Computed values

| Compound | Theory | Remark | Segregation energy from the same defect in bulk WSi2 (negative if bound) [eV] |
|---|---|---|---|
| diffusion of the interstitial N along the (211) twin boundary in C11b WSi2 | DFT (r2SCAN) | not checked against measurements | -2.25 |